DFT results

r²SCAN+SOC run on RhPt2Sn (No. 123) finished: density of states within about 0.2 eV of the Fermi energy = 0.590 states/eV per atom, mean Fermi speed = 3.043 10⁵ m/s
TPSS run on L12 FePt3 (Pm-3m), +1.5% uniaxial strain along [110] (remark: not the ground state) finished: density of states within about 0.2 eV of the Fermi energy = 1.023 states/eV per atom, mean Fermi speed = 3.377 10⁵ m/s, DOS spin polarization near EF = -35.74 %, maximum atom-resolved spin moment = 3.274 Bohr magnetons; vs experimental value: unstrained FePt3 (Cu3Au type, Pm-3m): ordered moment = 3.3 μB (for Fe, 0 K, saturation moment)
HSE06 hybrid DFT run on RhNi (No. 123) finished: density of states within about 0.2 eV of the Fermi energy = 0.676 states/eV per atom, mean Fermi speed = 6.691 10⁵ m/s
HSE06 hybrid DFT run on BaFeCoP2 (No. 119) finished: density of states within about 0.2 eV of the Fermi energy = 0.240 states/eV per atom, polycrystalline shear modulus in the Voigt-Reuss-Hill approximation = 72.92 GPa, E_VRH = 177.1 GPa, elastic stiffness coefficient c11 = 241.5 GPa, elastic stiffness coefficient c12 = 47.45 GPa, elastic stiffness coefficient c13 = 57.21 GPa
HSE06 hybrid DFT run on Ti2TaVGe2 (P-4m2), on the lattice of Ti2ZrVGe2 finished: density of states within about 0.2 eV of the Fermi energy = 0.490 states/eV per atom
DFT (PBEsol) run on Zr2Nb2CB3 (No. 65) finished: density of states within about 0.2 eV of the Fermi energy = 0.253 states/eV per atom, polycrystalline shear modulus in the Voigt-Reuss-Hill approximation = 140.9 GPa, E_VRH = 349.2 GPa, VRH Poisson's ratio = 0.239, speed of sound (longitudinal, polycrystalline) = 7.796 km/s, S-wave velocity of the polycrystalline material = 4.567 km/s
r²SCAN+rVV10 run on Nb2GaC (No. 166) finished: density of states within about 0.2 eV of the Fermi energy = 0.429 states/eV per atom, mean Fermi speed = 5.091 10⁵ m/s
PBEsol+SOC run on Fe2Si (No. 164), +0.75% shear, axes [0001] and [11-20] finished: density of states within about 0.2 eV of the Fermi energy = 0.587 states/eV per atom, maximum atom-resolved spin moment = 2.516 Bohr magnetons, largest magnitude of the atomic orbital moment μL = 0.044 Bohr magnetons
r2SCAN meta-GGA run on Ni2AuCu (No. 65) finished: density of states within about 0.2 eV of the Fermi energy = 0.792 states/eV per atom, DOS spin polarization near EF = -60.17 %, maximum atom-resolved spin moment = 0.608 Bohr magnetons, intraband plasma frequency ωp (isotropic average) = 6.072 eV, (ρλ)_avg over directions = 7.912 10⁻¹⁶ Ω m²
DFT (PBEsol) run on MoSi2-type Zr2Pd (No. 139), +4.5% shear, axes [110] and [001] finished: density of states within about 0.2 eV of the Fermi energy = 0.672 states/eV per atom, mean Fermi speed = 4.263 10⁵ m/s, E_strain = 8.309 meV atom⁻¹, stress in shear = 3.053 GPa
optB88-vdW run on Sc2SeI4 (No. 139), in the unit cell of Tl2SeI4 finished: density of states within about 0.2 eV of the Fermi energy = 3.073 states/eV per atom
DFT (PBEsol) run on Ag2Cu (No. 139) finished: density of states within about 0.2 eV of the Fermi energy = 0.278 states/eV per atom, mean Fermi speed = 10.59 10⁵ m/s, intraband plasma frequency ωp (isotropic average) = 8.609 eV, basal-plane Drude plasma energy ħω_p = 8.597 eV, bare c-axis plasma frequency ωp,c = 8.631 eV, (ρλ)_avg over directions = 8.338 10⁻¹⁶ Ω m²
optB88-vdW run on Y3NiGa3Si2 (No. 189) finished: density of states within about 0.2 eV of the Fermi energy = 0.478 states/eV per atom
mBEEF run on L21 FeCo2Ga, +2.4% (001) biaxial strain, out-of-plane dimension fixed finished: density of states within about 0.2 eV of the Fermi energy = 0.564 states/eV per atom, mean Fermi speed = 3.651 10⁵ m/s, DOS spin polarization near EF = -29.14 %, maximum atom-resolved spin moment = 2.900 Bohr magnetons, E_strain = 17.61 meV atom⁻¹, ⟨σ∥⟩ (tension positive) = 8.979 GPa
DFT-LDA run on Ca2PtPd (P4/mmm) finished: density of states within about 0.2 eV of the Fermi energy = 0.281 states/eV per atom, mean Fermi speed = 6.428 10⁵ m/s
HSE06 hybrid DFT run on TaNb2Ru2N5 (No. 156) finished: density of states within about 0.2 eV of the Fermi energy = 0.625 states/eV per atom